Computed values

formula, case, functional, remark, IR intensity per cell from the dynamic dipole normal to the surface [km/mol]
a-SiO2 surface at a coverage of 4.1 OH/nm², "band of the bend of CH bonded to two C and Hf (the 5th highest in wavenumber of 6 such; 2 modes per cell) at the reacting site before the step O-H* + (O)2Hf(C5H5)(NMe2)* → (O)3Hf(C5H5)* + HNMe2 (earlier: HfCp(NMe2)3 binds at O-H and loses NMe2 as HNMe2, then the grafted group loses NMe2 as HNMe2 to another O-H), computational cell 1.5 nm² in area", rev-vdW-DF2, "not checked against measurements; one small patch, and a learned potential made the glass", 0.7
clean Si(001)-2×1, "band of the bend of CH bonded to three Si (2 modes per cell) at the reacting site after the step PH3(g) → PH2* + H* (at the two atoms of one dimer (bare Si and bare C)), 2.4 nm² cell", rev-vdW-DF2, not checked against measurements; the product may have lower forms, 1.6